| Formula | System | Theory | Remark | E_seg at the most stable site vs. the same site type in bulk RuAl (negative if bound) [eV] |
|---|---|---|---|---|
| Zn substituting for Ru at the Σ3 (112)[1-10] symmetric tilt grain boundary in CsCl-type RuAl | 1.15 solute atoms per nm² | RPBE | not checked against measurements | -0.34 |